Computed values

formula  case  method  nearest-neighbour V–Sb distance, charge state 0 [angstrom]  magnitude of the V displacement from its lattice site for defect charge 0 [angstrom]  nearest-neighbour V–Sb distance, charge state -1 [angstrom]  magnitude of the V displacement from its lattice site for defect charge -1 [angstrom]
gallium antimonide GaSb  vanadium replacing gallium  DD-RSH-CAM  2.67  0.16  2.69  0.12